With rev-vdW-DF2, we obtain for atomic oxygen adsorbed on molybdenum (110) with iodine preadsorbed at 5.3 atoms/nm² (1.12 nm² cell) a total net Bader charge summed over the adsorbate atoms of -1.07 e, an adsorbate-induced work function change of 0.09 eV and a highest unscaled harmonic adsorbate frequency ω_max of 509 1/cm.
Calculations on SiH3CH3/Cl-covered δ-Ni2Si(100) (b < a < c, Ni-terminated, 5.7 Cl/nm²) (1.05 nm² cell) with rev-vdW-DF2 yield a total net Bader charge summed over the adsorbate atoms of 0.17 e, an adsorbate-induced work function change of -0.53 eV and a highest unscaled harmonic adsorbate frequency ω_max of 3049 1/cm.
With r²SCAN+rVV10, we obtain for Zr(NMe2)4 adsorbed on bare β-Si3N4(0001) (coverage 0.67 per nm², intact) (remark: partly dissociated, with a bond stretched by over 18%; the surface is metastable, as it has a lower form) a q_ads (Bader, net) of -0.30 e and a vacuum energy level shift on adsorption of -1.39 eV.
Calculations on SiBrN(CH3)2 on the Si-terminated (110) surface of Mo5Si3 with rev-vdW-DF2 yield a total net Bader charge summed over the adsorbate atoms of -0.11 e, an adsorption-induced work function shift Δφ for a surface area of 1.01 nm² per adsorbate of -0.28 eV and a highest unscaled harmonic adsorbate frequency ω_max of 3037 1/cm.
Calculations on CH3C(CH)CH2 adsorbed on Al/Cu-terminated η2-CuAl(001) (axes b < c < a) with rev-vdW-DF2 yield a total net Bader charge summed over the adsorbate atoms of -1.46 e, an adsorption-induced work function shift Δφ for a surface area of 1.23 nm² per adsorbate of -0.20 eV and a highest unscaled harmonic adsorbate frequency ω_max of 3020 1/cm.
Calculations on Hf/N-terminated HfN(100) with adsorbed Hf(HCl)(NH)Cl3 with rev-vdW-DF2 (remark: some starts fell apart, so it may be short-lived) yield a total net Bader charge summed over the adsorbate atoms of -1.17 e, an adsorption-induced work function shift Δφ for a surface area of 1.03 nm² per adsorbate of 0.26 eV and a highest unscaled harmonic adsorbate frequency ω_max of 3429 1/cm.
Calculations on O2 on CH2CHCH2-precovered Rh(211) (2.8 CH2CHCH2/nm²) (1.07 nm² cell) with rev-vdW-DF2 yield a total net Bader charge summed over the adsorbate atoms of -0.73 e, an adsorbate-induced work function change of 0.35 eV and a highest unscaled harmonic adsorbate frequency ω_max of 772 1/cm.
Calculations on SiH3(NMe2) adsorbed on Cu(100), with half a layer of Cl in fourfold hollows (c(2×2)) (coverage 0.99 per nm², intact) with r²SCAN+rVV10 yield a q_ads (Bader, net) of 0.06 e and a work function shift upon adsorption of -0.19 eV.
With rev-vdW-DF2, we obtain for SiH2I2 adsorbed on Si-terminated tetragonal MoSi2(112) precovered with 3.6 (Cp) per nm² (1.65 nm² cell) (remark: the search may have missed a lower arrangement of the layer) a total net Bader charge summed over the adsorbate atoms of 0.02 e, an adsorbate-induced work function change of 0.00 eV and a highest unscaled harmonic adsorbate frequency ω_max of 2197 1/cm.
Calculations on CCHCHCHCC adsorbed on the Si-terminated (112) surface of tetragonal WSi2 precovered with Si at 14.5 nm⁻² (1.24 nm² cell) with rev-vdW-DF2 (remark: the surface itself rearranges; the layer rearranges into a higher form than its reference, and a lower one may exist; the search may have missed a lower arrangement of the layer) yield a total net Bader charge summed over the adsorbate atoms of -3.49 e, an adsorbate-induced work function change of -0.26 eV and a highest unscaled harmonic adsorbate frequency ω_max of 3068 1/cm.
Calculations on SiCl4 adsorbed on Co/Si-terminated CoSi(100) precovered with 0.6 iPr-dad per nm² (1.56 nm² cell, iPr-dad: 1,4-diisopropyl-1,4-diazabutadiene) with rev-vdW-DF2 yield a total net Bader charge summed over the adsorbate atoms of -0.06 e, an adsorbate-induced work function change of -0.10 eV and a highest unscaled harmonic adsorbate frequency ω_max of 592 1/cm.
Calculations on CH4 adsorbed on Al-terminated γ-TiAl(110) precovered with 4.4 Al(CH3) per nm² (1.37 nm² cell) with rev-vdW-DF2 yield a total net Bader charge summed over the adsorbate atoms of -0.02 e, an adsorbate-induced work function change of -0.02 eV and a highest unscaled harmonic adsorbate frequency ω_max of 3063 1/cm.